Task: estimate the HSE06 at r2SCAN's lattice result for In on Ga's site next to Mg on Ga's site in wurtzite GaN (space group P63mc) (charge -1, Cs symmetry).
Answer: average Mg–N bond length over 4 bonds to the defect Mg 2.033 angstrom